DFT results

1. [Hg(C2H8N2)(OH)]⁺ in aqueous solution, T-shaped, singlet, ligand bound by 2 amine N; ligand, in any protonation state: ethylenediamine: ωB97M-V/SMD//B3LYP-D4 with 12 explicit outer waters sum of IAO charges on the outer-shell water molecules 0.01 e
2. aqueous species Sr(C2O4)(OH)(H2O)5⁻, dodecahedral, singlet, ligand bound by 2 carboxyl O; ligand, in any protonation state: oxalate: ωB97M-V/SMD//B3LYP-D4 with 12 explicit outer waters sum of IAO charges on the outer-shell water molecules -0.27 e